At the DFT-PBEsol level, CuIn3Zr5 [P-62m] shows a bulk modulus B of 109 GPa. At the DFT (r2SCAN) level, the (331) surface of LiMgCuAl [F-43m] shows a surface formation energy of 0.90 J/m². According to DFT (r2SCAN), Al3Co2La3 [C2/m] has a magnetic moment per atom of 0.00 μB per atom. According to DFT (r2SCAN), Li2Mn4N3 [P2_1/c] has a ΔE_f of -0.52 eV per atom. At the r2SCAN+rVV10 level, Mg2In6Sn [C2/m] (remark: 53% if the elements aren't told apart) shows a Wulff area fraction of the main facet family of 27 %. At the r2SCAN+rVV10 level, the IrO6Sr3 (11-1) surface [P2_1/c] shows a surface formation energy of 1.26 J/m². According to DFT (r2SCAN), the Bi2CaO4 (100) surface [C2/m] has a surface formation energy of 0.06 J/m². At the DFT (r2SCAN) level, the BaNaNdO6W (111) surface [F-43m] (remark: perhaps lowered by a distortion) shows a surface formation energy of 1.22 J/m². At the r2SCANh level, YHf5N4 [C2/m] shows a ΔE_f of -1.51 eV per atom. According to r2SCANh, Cd7ZnTe8 [F-43m] has a calculated density of 5.69 g/cm^3 and a decomposition energy ΔE_d (compound minus competing phases) of 7 meV per atom. According to DFT (r2SCAN), GaRuO4 [P2/c] has a calculated density of 6.39 g/cm^3, a decomposition energy ΔE_d (compound minus competing phases) of 20 meV per atom and a cohesive energy of the solid of 4.87 eV per atom. According to r2SCAN+U, Li3CuO3 [P42/mnm] has a ΔE_f of -1.64 eV per atom. At the DFT (r2SCAN) level, hexagonal tungsten disilicide shows a modulus of elasticity in shear of 166 GPa and a Young's modulus of 404 GPa. In the lab, WSi2 (I4/mmm) shows a shear modulus of 204 GPa and a Young's modulus of 467.9 GPa. According to a fit to the RPA's screening (on r2SCAN's bands), Ag3AsSe3 [R3c] has an inverse screening radius of 1.26 Å⁻¹. At the hybrid DFT (HSE06) level, CuIn2PS2 [Cm] shows a calculated E_g of 1.15 eV. At the r2SCAN, from the Fermi surface level, Al7Ba2Si [P-4m2] shows an average plasma frequency of 4.19 eV. At the hybrid DFT (HSE06) level, CCPS (CuCrP2S6) [C2] shows a calculated min. direct gap of 1.91 eV. According to hybrid DFT (HSE06), K2Mg3P4Si [C222] has a mean atomic volume of 24.4 Å3/atom. According to DFT (r2SCAN), Fe2Ga3Mn4 [P-3m1] has a modulus of elasticity in shear of 45 GPa and a Young's modulus of 118 GPa. According to DFT (r2SCAN), the (201) surface of Co5Ru11 [P4/mmm] has a surface formation energy of 2.60 J/m². According to DFT (r2SCAN), Cd3GaSr2 [Cm] has a magnetic moment per atom of 0.00 μB per atom. According to DFT (r2SCAN), BNi6Si2 [P-62m] has a magnetic moment per atom of 0.00 μB per atom. According to DFT (r2SCAN), Hf4NbN5 [R3m] has a mean atomic volume of 11.4 Å3/atom. At the the study of doping limits (r2SCAN, against HSE06's band edges) level, Cu2GaAlSe4 [I-4] shows an E_C − E_F at the n-type doping limit of 0.75 eV and a p-type dopability limit above the valence band edge of -0.28 eV. At the DFT (r2SCAN) level, the (10-10) surface of La3AgSnS7 [P63] shows a valence band maximum below the vacuum level of 5.82 eV. According to r2SCANh, BaO3Zn2 [Immm] has a calculated min. direct gap of 3.53 eV, a calculated E_g^SOC of 2.98 eV, a calculated density of 6.63 g/cm^3 and a decomposition energy ΔE_d (compound minus competing phases) of 23 meV per atom. According to DFT (r2SCAN), Al3SiY4 [Imm2] has a bulk modulus B of 72 GPa. At the r2SCAN+rVV10 level, the AlAsGa2Te3 (100) surface [Cm] (remark: may be polar) shows a surface formation energy of 0.57 J/m². At the r2SCAN+rVV10 level, ScSnTi2 [Cmcm] shows a Wulff-averaged surface energy of 1.59 J/m², a Wulff area fraction of the main facet family of 34 %, a particle flatness (Wulff model) of 1.1, an elongation of the Wulff polyhedron of 1, a Wulff shape sphericity Ψ of 0.94 and an E_form (5 nm NP) of -0.135 eV per atom. According to r2SCAN+rVV10, lithium lead iodide (LiPbI3) [P2_1/m] has a ΔE_f of -0.97 eV per atom. At the DFT (r2SCAN) level, the In2IrLa (130) surface [Cmcm] shows a workfunction of 3.79 eV. According to r2SCAN+rVV10, against HSE06's band edges, a N_i center in As2Ge2Se5 [P-3m1] has a depth of the deepest CTL from the closest band edge of 0.21 eV.